First-principles data

ScZrNi2Pb2 [R3m], (0001) surface | DFT-r2SCAN (remark: on the Sc side of (0001), nearest to Ni) | E_ads(dissociated CH4, adjacent fragments, r2SCAN) -0.51 eV
NiRhSi(11-21) surface [P-62m, hexagonal] | DFT-r2SCAN (remark: on the NiSi side of (11−21), nearest to Ni) | E_ads(dissociated CH4, adjacent fragments, r2SCAN) -0.30 eV
GdIrSn [P-62m], (0001) surface | DFT-r2SCAN (remark: on the Gd3Ir side of (0001), nearest to Ir) | E_ads(dissociated CH4, adjacent fragments, r2SCAN) -0.98 eV
LaCuGe(10-11) surface [P-6m2, hexagonal] | DFT-r2SCAN (remark: on the Cu side of (10−11), nearest to Cu) | E_ads(dissociated CH4, adjacent fragments, r2SCAN) -0.80 eV
CaCu5-type EuCu5(0001) surface | DFT-r2SCAN | E_ads(dissociated CH4, adjacent fragments, r2SCAN) -0.12 eV | r2SCAN-calculated energy of nondissociative adsorption of CH4 -0.19 eV
LuPt [Cmcm], (010) surface | DFT-r2SCAN (remark: on (010), nearest to Pt) | E_ads(dissociated CH4, adjacent fragments, r2SCAN) -0.11 eV
LaIrGe2(103) surface [Immm, orthorhombic] | DFT-r2SCAN (remark: on (103), nearest to Ir and La) | E_ads(dissociated CH4, adjacent fragments, r2SCAN) 0.51 eV
Sc2Ni2SnSb(001) surface [P-4m2, tetragonal] | DFT-r2SCAN (remark: on the Ni side of (001), nearest to Ni) | E_ads(dissociated CH4, adjacent fragments, r2SCAN) -0.41 eV
Ni2RhZn2(100) surface [Cmmm, orthorhombic] | DFT-r2SCAN (remark: on (100), next to Rh) | E_ads(dissociated CH4, adjacent fragments, r2SCAN) 0.27 eV
Rh14Cu6Sn9(001) surface [C2/m, monoclinic] | DFT-r2SCAN (remark: on (001), nearest to Rh) | E_ads(dissociated CH4, adjacent fragments, r2SCAN) 0.29 eV
Sc3Cu4Si4 [Immm], (121) surface | DFT-r2SCAN (remark: on (121), nearest to Cu and Si) | E_ads(dissociated CH4, adjacent fragments, r2SCAN) 0.23 eV
AcCuPb(10-12) surface [P63/mmc, hexagonal] | DFT-r2SCAN (remark: on (10−12), nearest to Cu) | E_ads(dissociated CH4, adjacent fragments, r2SCAN) -0.22 eV
ScCuSn [Pnma], (101) surface | DFT-r2SCAN (remark: on (101), nearest to Cu) | E_ads(dissociated CH4, adjacent fragments, r2SCAN) -0.80 eV
Th3RuIr2Sn3(11-21) surface [P-62m, hexagonal] | DFT-r2SCAN (remark: on the ThIr side of (11−21), nearest to Ir and Th) | E_ads(dissociated CH4, adjacent fragments, r2SCAN) 0.17 eV